Simulation summary

hexagonal EuPdCu₄ intermetallic (P6̄m2), (101̄1) facet
functional: RPBE
adsorption energy of C by RPBE: 3.13 eV

Sm2NiSb4 (P-4m2), (001) surface
functional: RPBE
adsorption energy of C by RPBE: 3.41 eV
adsorption energy of CH3 by RPBE: 0.88 eV
adsorption energy of C less that of CH3 by RPBE: 2.53 eV

hexagonal Cu₂ZrSn intermetallic (P6₃/mmc), (112̄0) facet
functional: RPBE
adsorption energy of C by RPBE: 2.23 eV

PdGa2 (Fm-3m), (111) surface
functional: RPBE
adsorption energy of C by RPBE: 4.01 eV
adsorption energy of CH3 by RPBE: 0.75 eV
adsorption energy of C less that of CH3 by RPBE: 3.25 eV

Ni3B (I-4), (110) surface
functional: RPBE
adsorption energy of C by RPBE: 2.25 eV
adsorption energy of O by RPBE: -0.11 eV
adsorption energy of C less that of O by RPBE: 2.36 eV

NiRhGe (P-62m), (11-21) surface
functional: RPBE
adsorption energy of C by RPBE: 2.03 eV

(0001)-oriented trigonal nickel palladium antimonide Ni₃Pd₂Sb₆ surface (P3̄m1)
functional: RPBE
adsorption energy of C by RPBE: 4.07 eV
adsorption energy of CH3 by RPBE: 0.84 eV
adsorption energy of C less that of CH3 by RPBE: 3.23 eV

tetragonal HfPd₂Ag intermetallic (I4/mmm), (112) facet
functional: RPBE
adsorption energy of C by RPBE: 3.38 eV
adsorption energy of O by RPBE: -0.49 eV
adsorption energy of C less that of O by RPBE: 3.87 eV